First-principles data

Task: estimate the PBE+D3(BJ) result for a neutral S-on-Se antisite (site 1 of 2) in Hf2SSe2Te (P3m1) (24-atom cell) (remark: doubtful).
Answer: density of states within about 0.4 eV of the Fermi level 0.181 states/eV per atom

Task: estimate the r²SCAN result for hexagonal FeTe.
Answer: density of states within about 0.4 eV of the Fermi level 0.809 states/eV per atom, spin polarisation near the Fermi level -37.72 % and largest spin moment on one atom 2.215 μB
In the lab, FeTe (P4/nmm) shows an ordered moment of 2 μB (for Fe, approximate, slightly off-stoichiometric).